With DFT-HSE06, we obtain for CdBa4O5 [I4/m, no. 87] a heat of formation of -2.20 eV atom⁻¹.

With BEEF-vdW, we obtain for Pt3Ni5 [I-4m2] a heat of formation of -0.07 eV atom⁻¹.

Calculations on SnHfO4 [C2/m, no. 12] with DFT-r2SCAN yield a heat of formation of -2.80 eV atom⁻¹.

Calculations on AuPd8Ge2 [C2/m, no. 12] with MACE-MPA-0 (machine-learned potential) yield a heat of formation of -0.33 eV atom⁻¹.

With DFT-r2SCAN, we obtain for B7N5P2 [I-4m2] a heat of formation of -0.67 eV atom⁻¹.

Calculations on Al3Ga4NAs6 [R3m, no. 160] with PET-OMat-S (machine-learned potential) yield a heat of formation of -0.28 eV atom⁻¹.

Calculations on AlCu2Ti [Pm-3m, no. 221] with SevenNet-l3i5 (machine-learned potential) yield a heat of formation of -0.24 eV atom⁻¹.

Calculations on Au4GeSb3 [Pm-3m] with DFT-HSE06 yield a heat of formation of 0.06 eV atom⁻¹.

Calculations on Ga4STe5 [C2/m, no. 12] with DFT-HSE06 yield a heat of formation of -0.20 eV atom⁻¹.

Calculations on LiCrSe2 [P-3m1] with PET-OMat-S (machine-learned potential) yield a heat of formation of -0.85 eV atom⁻¹.

With DFT-HSE06, we obtain for beta-Zn2P2O7 [C2/m] (remark: doubtful: it includes the strain energy of another functional's geometry) a heat of formation of -2.15 eV atom⁻¹. In the lab, Zn2P2O7 (C2/c) shows a formation enthalpy of -600 kcal/mol (single crystal, 298.15 K).

With BEEF-vdW, we obtain for Bi4SrO6Br2 [I4/mmm, no. 139] a heat of formation of -1.52 eV atom⁻¹.